orthorhombic Ag2InSn3 intermetallic (Fmm2) / DFT-HSE06 (remark: doubtful) / formation energy referenced to the I4/mcm phases of AgIn2 and AgSn2: -13.71 meV atom⁻¹
orthorhombic AgInSn intermetallic (Ima2) / TPSS (remark: doubtful: it includes the strain energy of another functional's geometry) / formation energy referenced to the I4/mcm phases of AgIn2 and AgSn2: -3.796 meV atom⁻¹